Formula & Symmetry & Functional & Result \\
\hline
La$_{2}$IrSi & P2$_{1}$/m & r²SCAN & electronic density of states at the Fermi level N(E$_{F}$) 0.79 per eV per atom \\
Ti$_{3}$CAsN & P$\bar{3}$m1 & r²SCAN & L* value 78; a* (CIELAB colour) 3; CIELAB b* 3; CIELAB chroma C* 4 \\